First-principles data

Calculations on Cr2AlGaS6 [Cm] with rVV10 yield a net magnetic moment of 0.60 μB per atom.
Calculations on ordered LiSn$_{0.5}$Ge$_{0.5}$SeS [Fmm2] with EV93 yield a hole mass (harmonic mean over directions) of 0.563 m_e.
With TASK, we obtain for LiTaSe$_{2}$ [P$\bar{6}$m2] a mean electron effective mass of 0.60 electron masses.
With MVS, we obtain for Ti2MoNi [Fm-3m] (on the lattice of Ti2MoAl) a density of states within about 0.2 eV of the Fermi level of 0.557 states/eV per atom, a mean Fermi velocity of 3.212 10⁵ m/s and a largest spin moment on one atom of 0.002 μB.
Calculations on ordered Cs$_{0.5}$Rb$_{0.5}$CdP [P4mm] ((001) biaxial strain, ε$_{∥}$ = +1.6%, ε$_{⊥}$ = 0) with PBEsol0+SOC (remark: without LO-TO splitting) yield a highest zone-center phonon frequency of 248 cm⁻¹.
Calculations on MgCd$_{2}$P$_{2}$ [P$\bar{3}$m1] with hybrid DFT (HSE06) yield a calculated band gap of 0.95 eV.
Calculations on GaAl2P2Sb [I-4m2] (+2% biaxial strain in the (001) plane) with DFT-PBEsol (remark: without LO-TO splitting) yield a highest zone-center phonon frequency of 398 cm⁻¹.
Calculations on RhPb$_{2}$ [I4/mcm] (fixed RhSn$_{2}$ cell) with DFT (r2SCAN) (remark: without LO-TO splitting) yield a highest zone-center phonon frequency of 227 cm⁻¹.